formula, case, functional, remark, result
SiHCl3 adsorbed on Si-terminated IrSi(011) (axes b < a < c) precovered with 19.1 Ir per nm², 1.57 nm² cell, rev-vdW-DF2, this method missed its lab check on clean surfaces; the surface itself rearranges; it may split as it lands, "surface binding energy of the adsorbate, E_b (negative if bound) -0.72 eV"
amorphous Al2O3 with 7.2 F atoms/nm², "surface O atom (bonded to 3 Al; 3.7 Å below the adsorbate-free surface's top heavy atom) beside intact adsorbed GaEt3, coverage 0.90 per nm²", r2SCAN on r2SCAN+rVV10 geometries, "one small patch, and a learned potential made the glass; the surface is metastable, as it has a lower form; a bond of the surface opens", "atoms-in-molecules (AIM) charge on O in the ground state -1.66 e; Bader charge on core-ionised O, counting the hole's positive charge -0.95 e"
atomic N on the Mo/Si-terminated tetragonal MoSi2(110) surface, "the most weakly bound atom of an adsorbed layer of 5.6 N atoms/nm² (3 per cell), with the others left on the surface, most stable site", rev-vdW-DF2, -, height h of N above the top atoms of the bare surface 0.82 angstrom; nearest N–Si separation 1.74 angstrom; distance from N to its nearest N neighbor in the adlayer 3.46 angstrom; QTAIM charge of N -1.91 e
amorphous In-Ga-Zn oxide (In:Ga:Zn = 4:1:1), "In atom (bonded to 6 O; 3.95 Å from the defect) at an O vacancy with one H 2.5 Å away (charge -1; as H on metal; the missing O was bonded to 4 In; the metals nearest to the vacant site are In at 1.9 Å, In at 2.0 Å, In at 2.0 Å, In at 2.4 Å and In at 3.7 Å)", DFT (r2SCAN), "such values missed their lab check, which had only other elements; a learned potential made the glass; the structure isn't a minimum in HSE06; it may ionize in a larger cell; metals trap two of the electrons, and in HSE06 such forms are almost never as stable as charge +1; includes a lasting rearrangement of the glass", ¹¹⁵In NQCC (C_Q) 109 MHz; electric-field-gradient (EFG) asymmetry η 0.06
Mg at the Σ7 (321)[-111] symmetric tilt grain boundary in fcc Ir, one solute atom per 0.83 nm², DFT (r2SCAN), not checked against measurements, "FS segregation energy with the solute staying at the site exposed by cleavage, substitutional site in bulk Ir as zero (negative = bound) -0.38 eV"
reaction of adsorbed Ti(CH3) with adsorbed H to give adsorbed Ti and adsorbed CH4 on Si/Ti-terminated Ti5Si3(0001), -, RPBE//rev-vdW-DF2, this method puts whole depositions too far uphill; the program warned about an electronic state, reaction energy at infinite separation of the adsorbed species 1.05 eV
A-La2O3, "vanadium at the La position, net spin 2 μB at charge 0 and 3 μB at charge -1", hybrid DFT (HSE06), "one vibration describes it poorly; the host also self-traps holes; from an extrapolated curve; such barriers missed their lab check, and real ones can be far lower", Marcus barrier for valence-band hole capture by the -1 charge state 0.81 eV
fluorine-terminated m-HfO2(-111) with a F surface density of 18.3 nm⁻², "reaction Hf(OCH3)* + F* + CH3OH(g) → Hf(OCH3)2* + HF(g) at a top Hf atom (originally bonded to 6 F; already out on the surface, 6.3 Å from its lattice site), in a rebuilt form of the surface, 1.31 nm² cell", rev-vdW-DF2//r2SCAN+rVV10, "not checked against measurements; includes a rearrangement of the surface; the surface has many rebuilt forms, and lower ones may exist; the surface is metastable, as it has a lower form", reaction energy of ligand uptake 0.20 eV
β-Si3N4(0001) with 6.0 NH2 and 6.0 NH per nm², "band of the rock of NH2 bonded to Si (mixed with the wag of NH2 bonded to Hf and Si; the higher in wavenumber of 2 such; 2 modes per cell) at the reacting site after the step N-H* + HfBr4 → N-HfBr3* + HBr, 1.5 nm² cell", rev-vdW-DF2, such values missed their lab check in r2SCAN+rVV10; the product may have lower forms, intensity-weighted mean harmonic frequency 877 1/cm
ferroelectric orthorhombic HfO2, "Al-N pair (Al_Hf–N_O), charge +1, spin 1/2, on the O site with 3 Hf at a mean 2.10 Å, about C1 symmetry, nucleus: Hf with 6 O at 2.03 to 2.20 Å and 1 N at 2.34 Å, 2.34 Å from the atom with the most spin", r2SCAN on HSE06 geometries, the electron may be partly the host's own, atomic spin population (Voronoi partitioning) -0.010 electrons
uncoated TiC(100) substrate, "ordered monolayer of the thiol C4H10S (R-SH → RS* + ½ H2, R = butyl), 4.29 molecules per nm², 2 per cell", rev-vdW-DF2, not checked against measurements, monolayer formation energy per molecule from the uncoated substrate and the vapor (negative values favorable) -0.96 eV; energy change per unit area on reaction of the gas with the uncoated surface (negative if energy is released) -4.1 eV/nm²; work function of the bare surface 4.70 eV
reaction Sc(N(CH3)2)3* → Sc(CH3NCH2)(N(CH3)2)2* + H* on Al/Sc-terminated Al3Sc(111) precovered with 10.3 Sc per nm², 2.03 nm² cell, r2SCAN+rVV10//rev-vdW-DF2, the same calculation in rev-vdW-DF2 missed its lab check on clean surfaces' barriers; may include the slab's own magnetism; the program warned about an electronic state, "activation energy (E_a) relative to the adsorbed reactant state 0.55 eV; transition-state level on the energy profile, with the gas-phase reactant as zero -4.43 eV; difference in gas-referenced transition-state energy between the covered and clean surfaces (covered − clean) -2.28 eV"